DFT results

1. B2 LiHg: LDA electronic density of states near the Fermi level (within about 0.2 eV) 0.283 states/eV per atom, average Fermi velocity 12.58 10⁵ m/s